First-principles data

Calculations on an isolated Ir⁰–Pt⁰ atom pair (zero of energy at infinitely separated atoms, lowest electronic state obtained) with scalar-relativistic CCSD(T) (remark: not checked against measurements; lacks spin-orbit coupling, which matters here; less sure, as one determinant describes the pair poorly) yield an energy relative to the separated atoms at R = 2 Å of -1.656 eV and an energy relative to the separated atoms at R = 2.2 Å of -2.986 eV. With scalar-relativistic CCSD(T), we obtain for an isolated B⁰–Ni⁰ atom pair (zero of energy at infinitely separated atoms, lowest electronic state obtained) (remark: not checked against measurements) an energy relative to the separated atoms at R = 0.8 Å of 46.96 eV, an energy relative to the separated atoms at R = 0.9 Å of 25.62 eV, an energy relative to the separated atoms at R = 1 Å of 13.68 eV, an energy relative to the separated atoms at R = 1.1 Å of 6.643 eV, an energy relative to the separated atoms at R = 1.2 Å of 2.411 eV and an energy relative to the separated atoms at R = 1.3 Å of -0.336 eV. Calculations on an isolated pair of neutral Ge and As atoms (lowest electronic state found, relative to the separate atoms) with scalar-relativistic PBE0 (remark: not checked against measurements) yield an energy relative to the separated atoms at R = 1.2 Å of 42.94 eV, an energy relative to the separated atoms at R = 1.3 Å of 26.71 eV, an energy relative to the separated atoms at R = 1.4 Å of 15.98 eV, an energy relative to the separated atoms at R = 1.5 Å of 8.838 eV, an energy relative to the separated atoms at R = 1.6 Å of 4.115 eV and an energy relative to the separated atoms at R = 1.8 Å of -0.847 eV. With scalar-relativistic PBE0, we obtain for an isolated Li⁰–Ge⁰ atom pair (zero of energy at infinitely separated atoms, lowest electronic state obtained) (remark: not checked against measurements) an energy relative to the separated atoms at R = 0.3 Å of 794.4 eV, an energy relative to the separated atoms at R = 0.35 Å of 552.1 eV, an energy relative to the separated atoms at R = 0.4 Å of 401.1 eV, an energy relative to the separated atoms at R = 0.45 Å of 300.1 eV, an energy relative to the separated atoms at R = 0.5 Å of 227.6 eV and an energy relative to the separated atoms at R = 0.6 Å of 132.8 eV.